B5C2 (C2/c, No. 15)
functional: r2SCAN
bulk modulus: 266 GPa

Ga2GeO5 (Pnnm, No. 58)
functional: r2SCAN
bulk modulus: 132 GPa

beta-manganese thiogallate
functional: r2SCAN
bulk modulus: 46 GPa

Ba2Ru2O7 (Ima2, No. 46)
functional: r2SCAN
bulk modulus: 139 GPa